Simulation summary

crystal; case; method; remark; result
clean TiN(100); "reaction RuCpEt(CO)2 → Ru(C5H5)(CO)2* + Et* (RuCpEt(CO)2 = dicarbonyl(cyclopentadienyl)(ethyl)ruthenium) at a full inhibitor layer of acetylacetone (enol) (bound by Hacac → C5H7O2* + ½ H2; 3.4 per nm²), less one molecule per cell,, in-plane cell area 1.78 nm²"; rev-vdW-DF2//r²SCAN+rVV10; "not checked against measurements; its electronic state is in doubt"; "transition-state energy relative to the separated reactants 0.94 eV; activation energy from the adsorbed state 1.28 eV; ΔETS = ETS(with inhibitor) − ETS(without inhibitor), best site on each surface 1.00 eV"
a-SiO₂ slab with 4.1 surface OH per nm²; reaction O-H* + Ir(MeCp)(chd) → O-Ir(chd)* + MeCpH (Ir(MeCp)(chd) = (1,3-cyclohexadiene)(methylcyclopentadienyl)iridium), in-plane cell area 1.45 nm²; r²SCAN+rVV10; "not checked against measurements; one patch of a glass that a learned potential made; the slab has a lower form"; "reaction energy with the products still adsorbed, referenced to the separated reactants -0.41 eV; ΔE_rxn (separated reactants → separated products) 1.08 eV; energy required to desorb the gaseous product 1.49 eV"
bare W(110); "reaction Hf(NMe2)4 → C8H23HfN4* + H* (by C-H scission; Hf(NMe2)4 = tetrakis(dimethylamido)hafnium) at a full inhibitor layer of (3-aminopropyl)triethoxysilane (bound by APTES → SiC7H18NO2* + C2H5O*; 1.3 per nm²), 1.48 nm² cell"; optB88-vdW//r²SCAN+rVV10; "not checked against measurements; its electronic state is in doubt; the reference layer relaxed to a lower form"; activation energy from the adsorbed state 1.95 eV
amorphous HfO2 with 6.7 OH per nm²; "HfCl4 adsorbed on a full inhibitor layer of HCOOH (bound by HCOOH + OH* → CHO2* + H2O; 6.7 per nm²), 1.19 nm² cell"; HSE06-D3(BJ)//r²SCAN+rVV10; "not checked against measurements; one patch of a glass that a learned potential made"; molecular ΔE_ads (negative for binding) -1.33 eV
bare ruthenium(0001); "reaction [C4H9S]* + SiH2(NEt2)2 → NEt2* + [C4H9S]SiH2(NEt2) (SiH2(NEt2)2 = bis(diethylamino)silane) at a full inhibitor layer of butanethiol (bound by BuSH → C4H9S* + ½ H2; 5.7 per nm²), less one molecule per cell,, surface cell area 1.57 nm², p = 10 Pa"; transition-state theory on r²SCAN+rVV10; "not checked against measurements; from a constrained structure, not a true saddle; the final products' energy is unknown; with estimated vibrations"; "log10 of the net turnover frequency in s⁻¹ at 150 °C, neglecting competing reactions -31.0; log10 of the net turnover frequency in s⁻¹ at 250 °C, neglecting competing reactions -25.7; log10 of the net turnover frequency in s⁻¹ at 350 °C, neglecting competing reactions -22.1"
bare copper(111); "reaction Co(CO)3(NO) → Co(CO)2(NO)* + CO* at a full inhibitor layer of butanethiol (bound by BuSH → C4H9S* + ½ H2; 6.1 per nm²), less one molecule per cell,, surface cell area 1.48 nm², p = 10 Pa"; transition-state theory on r²SCAN+rVV10; "not checked against measurements; from a constrained structure, not a true saddle; the inhibitors move aside, over an unknown barrier; the product can fall back, so it assumes a further step that takes 1 s; the top may be a constrained point on the way into the layer; with estimated vibrations"; "log10 of the net turnover frequency in s⁻¹ at 150 °C, neglecting competing reactions -17.7; log10 of the net turnover frequency in s⁻¹ at 250 °C, neglecting competing reactions -16.8; log10 of the net turnover frequency in s⁻¹ at 350 °C, neglecting competing reactions -16.2"
β-Si3N4(0001) with 6.0 OH and 6.0 NH per nm², carrying the product of O-H* + RuCpEt(CO)2 → O-Ru(C5H5)(CO)2* + C2H6; reaction Ru(C5H5)(CO)2* + H2 → RuH(CO)2* + CpH, surface cell area 1.50 nm², p = 10 Pa; transition-state theory on optB88-vdW//r²SCAN+rVV10; "not checked against measurements; a lower path may exist; the slab has a lower form; with estimated vibrations"; log10 of the rate constant from the adsorbed state in s⁻¹ at 250 °C -6.8
bare Mo(110); "diethylzinc adsorbed on a full inhibitor layer of butanethiol (bound by BuSH → C4H9S* + ½ H2; 5.9 per nm²), 1.54 nm² cell"; r²SCAN+rVV10; not checked against measurements; molecular ΔE_ads (negative for binding) -0.44 eV